PBE predicts that ScGaAl2N4 in Pm (biaxially strained by -0.8% in the (001) plane) has a lowest zone-center optical phonon frequency (negative if imaginary) of 141.6 cm-1, a ⟨ε∞⟩ of 5.529 and a n∞ (orientational average) of 2.351.
MACE-MPA-0 (machine-learned potential) predicts that PbCaNb2O6 in P4/mmm has a lowest zone-center optical phonon frequency (negative if imaginary) of -110.3 cm-1.
r²SCAN predicts that B1 silver(I) chloride (ε_[001] = +1.5%, uniaxial) has a lowest zone-center optical phonon frequency (negative if imaginary) of 96.27 cm-1 and a ⟨ε∞⟩ of 4.508. In experiments on unstrained AgCl (Fm-3m), the electronic permittivity is 4 (square of refractive index).
EAM (force field) predicts that FeCo2Pd in C2/m has a lowest zone-center optical phonon frequency (negative if imaginary) of 26.09 cm-1.
PET-OMAD-S (machine-learned potential) gives Ga4AlAs5 in R3m a lowest zone-center optical phonon frequency (negative if imaginary) of 41.14 cm-1.
MEAM (force field) gives rocksalt titanium mononitride (under biaxial strain of +1.5% in the (110) plane, other dimensions fixed) a lowest zone-center optical phonon frequency (negative if imaginary) of 502.8 cm-1.
GFN1-xTB (tight binding) gives β-elemental tin (ε_[110] = -2.4%, uniaxial) a lowest zone-center optical phonon frequency (negative if imaginary) of -55.04 cm-1.
PBE gives fluorite-type purple gold (ε_[001] = -1.5%, uniaxial) a lowest zone-center optical phonon frequency (negative if imaginary) of 222.1 cm-1.